| formula | space group | system | functional | remark | result |
|---|---|---|---|---|---|
| B2 CuPd | - | Pb dopant on a Pd site (Pb_Pd), 1 of 16 replaced | GGA-PBEsol | doubtful | N(E) within ~0.4 eV of E_F 0.637 states/eV per atom |
| Ga4NP3 | Pmm2 | Ge substituting for P (site 1 of 2), 1 in 12 | r2SCAN meta-GGA | - | a-axis length 3.664 Å; cell length b 7.465 Å; c-axis lattice parameter 5.223 Å; doped-site bond distance d_avg, averaged over the 4 nearest neighbours 2.373 Å; relative change in volume per atom 0.785 % |
| orthorhombic Ga₆Co₅ | Immm, #71 | (001) surface, 12.0 Å thick film | SOGGA | doubtful: it includes the strain energy of another functional's geometry | specific surface energy 1.83 J m⁻² |
| Pb3SnO6 | R-3 | - | GGA-PBEsol | - | m_e* 1.81 m_e |
| tetragonal PtCo₄Ir₃ | P4mm, #99 | Zn dopant on an Ir site (Zn_Ir) (site 2 of 3), 16.7% Zn doping | vdW-DF-cx | - | N(E) within ~0.4 eV of E_F 1.274 states/eV per atom; spin polarisation in the vicinity of the Fermi level -23.42 %; net spin magnetisation per cell 11.04 μB; maximum site-projected spin moment 1.638 μB |
| tetragonal Zn₂CdMg₂Se₅ | I-4m2, #119 | neutral Mg-site vacancy (V_Mg), 30 atoms/cell | DFT-LDA | - | calculated largest energy gap near the Fermi level 1.181 eV; calculated HOMO-LUMO gap 0.000 eV |
| rhombohedral CoLa₂CaO₆ | R-3, #148 | Sr dopant on a La site (Sr_La), 1 of 8 replaced | r2SCAN meta-GGA | - | substitutional energy 2.41 eV |
| SmCo2Si2 | I4/mmm | - | HSE06 hybrid DFT | - | calculated band gap 0.00 eV |
| IrRhZnSi | F-43m | (110) surface, 8.4 Å film | HSE06 hybrid DFT | - | calculated band gap 0.00 eV |
| monoclinic Al₈Mo₂W | C2/m, #12 | (100) surface, 13.5 Å thick film | r²SCAN+SOC | doubtful: it includes the strain energy of another functional's geometry | specific surface energy 2.47 J m⁻² |
| cubic GaIrTiMg | F-43m, #216 | (110) surface, 15.3 Å thick film | GGA-PBEsol | - | specific surface energy 1.81 J m⁻² |
| tetragonal Ga₂AgSc₂ | P4/mbm, #127 | neutral Ga-site vacancy (V_Ga), 30-atom supercell, referenced to the pure elements | PET-OMAD-S (machine-learned potential) | - | defect formation enthalpy ΔH_f 1.91 eV |
| hexagonal zirconium monoxide | - | Sc dopant on a Zr site (Sc_Zr) (6-fold site), 5.56% Sc doping | r2SCAN meta-GGA | - | N(E) within ~0.4 eV of E_F 0.110 states/eV per atom |
| CrP4 | - | (001) film, about 11 Å thick, with Sb for the outermost P | HSE06 hybrid DFT | - | calculated band gap 0.00 eV |
| ScAgZn2 | F-43m | (110) surface, 4.5 Å film | GGA-PBEsol | - | calculated band gap 0.00 eV |
| tetragonal MnBaPF | P4/nmm, #129 | (100) surface, 5.9 Å thick film | HSE06 hybrid DFT | - | calculated band gap 0.00 eV |